DFT results

compound, space group, functional, computed electronic band gap [eV]
Br1 Eu2 H2 I1, No. 99, HSE, 2.51
K2TiF8, C2/m, HSE, 5.82
B2 K3 O6 Y1, No. 164, r²SCAN, 3.52
C₁₅H₁₃F, No. 9, HSE, 4.23
PbCmV2O8, I-4m2, HSE, 0.15
Ba2IF3, P-3m1, HSE, 5.89
nickel metasilicate, No. 15, HSE, 4.88
I12 Ni1 Sc7, No. 148, HSE, 0.93